Computed values

According to HSE, lithium beryllium antimonide (LiBeSb) (space group #160) has an assured density-of-states mass of the electrons in HSE06 of 2.47 mₑ, a least vertical distance from the electrons' band to the next, near its edge, in HSE06, up to 5 eV of 0.09 eV and a limited density-of-states mass of the electrons in HSE06 of 2.22 mₑ. According to AMSET without the carriers' screening of phonons (r2SCAN's bands fitted to HSE06's, with spin-orbit coupling), CdSb2 (space group Pna21) has a Seebeck coefficient with 10¹⁹ holes per cm³ at 300 K by AMSET of 278 μV/K and a rate at which polar phonons scatter holes in the pure crystal at 300 K of 16.6 per ps. According to r²SCAN, Zr2N (space group P42/mnm) has a density of 6.74 g/cm³, an energy above competing phases of -35 meV/atom, a cohesive energy of 6.76 eV/atom and a states at Fermi level of 0.44 per eV per atom. According to r²SCAN, Pt2AlO6 (space group P42/mnm) has an energy of formation of -1.4 eV per atom. According to r²SCAN, bismuth hafnium vanadium oxide (BiHfVO6) (space group #18) has a bulk modulus of 102 GPa. According to Ziman's formula (on r2SCAN's electron-phonon coupling, with PBEsol's spin-orbit correction), intermetallic IrPt (space group #166) has a rise of the phonon-limited resistivity with temperature at 300 K in r2SCAN, with any correction for spin-orbit coupling of 0.353 % per K. According to r²SCAN, nickel zirconium oxide (Ni6ZrO8) (space group #225) has a density of 5.38 g/cm³, an energy above competing phases of 121 meV/atom and a cohesive energy of 5.32 eV/atom. At the r²SCAN level, actinium tin oxide (Ac2Sn2O7) (space group #227) shows a net moment of 0.0 μB per atom. At the r²SCAN level, Li2CuVSe2S2 (space group #25) shows a bulk modulus of 18 GPa. At the r²SCAN level, titanium vanadium oxide (TiV3O) (space group #129) shows a density of 6.05 g/cm³, an energy above competing phases of -12 meV/atom, a cohesive energy of 5.44 eV/atom and a states at Fermi level of 0.92 per eV per atom. According to DD-r2SCANH with spin-orbit coupling, RbSi3As3 (space group #31) has an excess of the least direct gap over the band gap by DD-r2SCANH of 0.01 eV. At the r²SCAN level, TlCdAsSe3 (space group #31) shows a bulk modulus of 18 GPa. At the r²SCAN level, the (010) face of HBO2 (metaboric acid) (space group #9) shows an ionization potential of 7.8 eV. At the HSE level, Cd2GeSiP4 (space group #82) shows a calculated band gap of 2.1 eV. At the r²SCAN level, the (001) surface of KSc2Te4 (space group P2/m) shows a surface energy of 0.2 J/m². According to r2SCAN+U, actinium copper oxide (Ac2CuO4) (space group #129) has a bulk modulus of 132 GPa.